CsICl6 in R-3 by DFT-LDA => formation energy -0.96 eV/atom
orthorhombic Si2Te in Cmcm, #63 by r²SCAN+rVV10 => formation energy 0.00 eV/atom